First-principles data

[r2SCAN] SrAg6Si2 (space group P4/mmm): interband ε2 averaged over 800–2500 nm = 26
[r2SCAN+U shifted to the HSE06 gap] YBiCr2O6 (space group R3): long-wavelength refractive index = 2.33, electronic dielectric constant = 5.44, n(589 nm) = 2.42, long-wavelength Δn = 0.047, birefringence at 589 nm = 0.049, Abbe number Vd = 21
[r2SCAN] TiNbMo4 (space group Cmmm): G-modulus = 99.8 GPa, Young's modulus E = 261 GPa, negative ratio of transverse to axial strain = 0.30, ρ_calc = 9.07 g cm⁻³, bulk modulus = 222 GPa, universal anisotropy = 0.29
[r2SCAN] HfTiPd14 (space group P4/mmm): hafnium 5d occupation number per atom = 2.7, centre of gravity of the occupied Hf 5d states with respect to the Fermi energy = -3.32 eV, titanium 3d occupation number per atom = 2.6, centre of gravity of the occupied Ti 3d states with respect to the Fermi energy = -2.59 eV, palladium 4d occupation number per atom = 9.3, centre of gravity of the occupied Pd 4d states with respect to the Fermi energy = -2.72 eV